Computed values

r2SCAN+rVV10 predicts that MgZr$_2$SnO$_6$ [Ibca] has a density ρ of 5.20 g/cm³, an energy above the lowest-energy combination of other phases of 244 meV atom⁻¹ and a cohesive energy of 6.37 eV per atom.
r2SCAN+U predicts that Cu3Co9O16 [C222] has a density ρ of 6.23 g/cm³ and an energy above the lowest-energy combination of other phases of 5 meV atom⁻¹.
r²SCAN predicts that cubic thallium(III) oxide has a density ρ of 10.18 g/cm³, a cohesive energy of 3.32 eV per atom and a N(E$_F$) of 0.048 per eV per atom. When Tl2O3 (Ia-3) is measured, the density is 10.19 g/cm³ (black oxide) and the cohesive energy is 3.12 eV per atom (heats of formation).
r2SCAN+U gives Mn5TaW2O12 [P1] a density ρ of 7.52 g/cm³.
r²SCAN gives Ta$_{37}$Ni$_{26}$Ga$_{15}$ [C2/m] (non-spin-polarized) a density ρ of 13.71 g/cm³, a cohesive energy of 6.22 eV per atom and a N(E$_F$) of 0.765 per eV per atom.
r2SCAN+U gives NiOs$_2$O$_6$ [R3] a density ρ of 8.95 g/cm³ and an energy above the lowest-energy combination of other phases of 107 meV atom⁻¹.
r2SCAN+rVV10 predicts that GeSb$_2$Se$_7$ [R$\bar{3}$m] has a density ρ of 6.02 g/cm³, an energy above the lowest-energy combination of other phases of 207 meV atom⁻¹, a cohesive energy of 2.89 eV per atom and a N(E$_F$) of 0.61 per eV per atom.
r2SCAN+U gives orthorhombic neodymium chromite a density ρ of 7.02 g/cm³ and an energy above the lowest-energy combination of other phases of -116 meV atom⁻¹. Experiment gives it a density of 7.088 g/cm³ (perovskite, from unit-cell volume).
r2SCAN+rVV10 gives Gd$_2$PdAuSe$_5$ [P$\bar{1}$] a density ρ of 8.08 g/cm³, an energy above the lowest-energy combination of other phases of 41 meV atom⁻¹ and a cohesive energy of 4.65 eV per atom.
r²SCAN predicts that LiTiVO$_4$ [Cmcm] has a density ρ of 3.78 g/cm³, an energy above the lowest-energy combination of other phases of 91 meV atom⁻¹ and a cohesive energy of 6.00 eV per atom.
r²SCAN gives Nb5Co4Ge [C2/m] a density ρ of 8.53 g/cm³, an energy above the lowest-energy combination of other phases of 130 meV atom⁻¹, a cohesive energy of 5.61 eV per atom and a N(E$_F$) of 0.71 per eV per atom.
r2SCAN+rVV10 gives Ag6Au2Te3S [Imm2] a density ρ of 8.79 g/cm³ and a cohesive energy of 3.14 eV per atom.
r²SCAN gives Li$_2$YSc$_6$ZrV$_2$N$_{11}$ [Pm] a density ρ of 4.77 g/cm³, an energy above the lowest-energy combination of other phases of 86 meV atom⁻¹, a cohesive energy of 6.07 eV per atom and a N(E$_F$) of 0.16 per eV per atom.
r2SCAN+rVV10 predicts that Ir$_2$WTe$_6$ [P$\bar{1}$] has a density ρ of 9.56 g/cm³, an energy above the lowest-energy combination of other phases of 41 meV atom⁻¹, a cohesive energy of 4.51 eV per atom and a N(E$_F$) of 0.30 per eV per atom.
r2SCAN+U predicts that RuSiO$_5$ [P2] has a density ρ of 4.15 g/cm³ and an energy above the lowest-energy combination of other phases of 81 meV atom⁻¹.
r²SCAN predicts that Sr$_2$LaSi [Cmcm] has a density ρ of 3.50 g/cm³, an energy above the lowest-energy combination of other phases of 69 meV atom⁻¹, a cohesive energy of 3.40 eV per atom and a N(E$_F$) of 0.75 per eV per atom.
r²SCAN gives Cu$_5$NbO$_4$ [P1] a density ρ of 6.16 g/cm³, an energy above the lowest-energy combination of other phases of 80 meV atom⁻¹, a cohesive energy of 4.89 eV per atom and a N(E$_F$) of 0.02 per eV per atom.
r²SCAN gives Pd$_7$B$_3$ [P6$_3$mc] a density ρ of 10.47 g/cm³, an energy above the lowest-energy combination of other phases of 26 meV atom⁻¹, a cohesive energy of 4.97 eV per atom and a N(E$_F$) of 0.35 per eV per atom.
r²SCAN gives GeRuO$_4$ [Cmcm] a density ρ of 5.66 g/cm³, an energy above the lowest-energy combination of other phases of 182 meV atom⁻¹ and a cohesive energy of 4.91 eV per atom.
r2SCAN+U predicts that Ti$_2$Si$_2$O$_7$ [C2/c] has a density ρ of 3.60 g/cm³ and an energy above the lowest-energy combination of other phases of 2 meV atom⁻¹.
r²SCAN gives Ba$_2$PtSiO$_6$ [Fddd] a density ρ of 6.57 g/cm³, an energy above the lowest-energy combination of other phases of 86 meV atom⁻¹ and a cohesive energy of 5.55 eV per atom.
r2SCAN+rVV10 gives IrMoO$_5$ [P2$_1$/c] a density ρ of 7.94 g/cm³, an energy above the lowest-energy combination of other phases of 66 meV atom⁻¹, a cohesive energy of 5.53 eV per atom and a N(E$_F$) of 0.18 per eV per atom.
r2SCAN+rVV10 predicts that MgScAlS$_4$ [Pnma] (non-spin-polarized) has a density ρ of 2.61 g/cm³ and a cohesive energy of 4.90 eV per atom.
r2SCAN+rVV10 predicts that RhTaMoO$_7$ [P2$_1$2$_1$2] has a density ρ of 7.31 g/cm³, an energy above the lowest-energy combination of other phases of 1 meV atom⁻¹ and a cohesive energy of 6.19 eV per atom.
r2SCAN+U gives Cu$_3$NiO$_5$ [P$\bar{1}$] a density ρ of 6.15 g/cm³, an energy above the lowest-energy combination of other phases of 32 meV atom⁻¹ and a N(E$_F$) of 0.19 per eV per atom.
r2SCAN+U gives Mg2In2O5 [C2/c] (no spin) a density ρ of 5.78 g/cm³.
r²SCAN predicts that FePd$_2$Ge$_3$ [Pnma] has a density ρ of 8.80 g/cm³, a cohesive energy of 4.33 eV per atom and a N(E$_F$) of 0.268 per eV per atom.
r²SCAN gives tetragonal Ag2ScRuO5 [I4mm] a density ρ of 6.17 g/cm³, an energy above the lowest-energy combination of other phases of 289 meV atom⁻¹, a cohesive energy of 4.63 eV per atom and a N(E$_F$) of 0.23 per eV per atom.
r²SCAN predicts that LuZn3WN5 [Ima2] has a density ρ of 8.35 g/cm³ and a cohesive energy of 4.75 eV per atom.
r2SCAN+rVV10 predicts that GeSiSe$_4$ [Pc] has a density ρ of 4.43 g/cm³, an energy above the lowest-energy combination of other phases of 25 meV atom⁻¹ and a cohesive energy of 3.66 eV per atom.
r²SCAN gives TiRu$_2$O$_6$ [P2$_1$/c] a density ρ of 6.13 g/cm³, an energy above the lowest-energy combination of other phases of 12 meV atom⁻¹, a cohesive energy of 5.71 eV per atom and a N(E$_F$) of 0.29 per eV per atom.
r2SCAN+U gives CuNiO$_2$ [C2/m] a density ρ of 6.65 g/cm³.